DFT results

r²SCAN run on hexagonal Co₃Ni (P6₃/mmc, hexagonal) finished: average QTAIM charge of Co = 0.07 e, average QTAIM charge of Ni = -0.22 e